First-principles data

| formula | space group | system | theory | remark | result |
|---|---|---|---|---|---|
| cubic CoNi$_{7}$ | Fm$\bar{3}$m | neutral V$_{\mathrm{Ni}}$ center (next to 12 Ni), 32-atom cell, Ni-rich growth conditions | r²SCAN | doubtful: it includes the strain energy of another functional's geometry | E$_{form}$ 1.46 eV |
| YSeF | P4/nmm | - | SevenNet-0 (machine-learned potential) | - | bulk modulus B 87 GPa |